First-principles data

Crystal, Space group, Functional, Remark, Formation energy [eV/atom]
tetragonal ZrTiZnGa, #119, PBEsol, -, -0.41
hexagonal TiAu2Al, #194, r²SCAN, -, -0.42
tetragonal ordered Hg0.5Zn0.5Se, #122, WC, doubtful: it includes the strain energy of another functional's geometry, -0.44
tetragonal Zn2AuCu, #123, LDA, -, -0.17
orthorhombic In2Al2P3Bi, #38, PBEsol, -, -0.18
tetragonal Sc2Ge, #129, r2SCAN+rVV10, -, -0.80
BiInSe2, R-3m, r²SCAN, -, -0.43
tetragonal LiSbAs2, #122, MACE-MPA-0 (machine-learned potential), -, -0.10